Simulation summary

compound, case, functional, remark, polar displacement of the metals along the metal-oxygen chain axis [Å]
an NbOI2-type monolayer of NbOCl2, "at -4% biaxial strain, relaxed from a polar start", r²SCAN, the same calculation in r2SCAN+rVV10 missed its lab check; it has no polar well, 0.000
an NbOI2-type monolayer of NbOI2, "at -2% biaxial strain, relaxed from a polar start", GGA-PBEsol, the same calculation in r2SCAN+rVV10 missed its lab check; it has no polar well, 0.000